{"formula": "BaMnP2O7", "sg": "P-1", "xc": "r2SCAN+U", "shear modulus [GPa]": 28, "Young's modulus [GPa]": 72}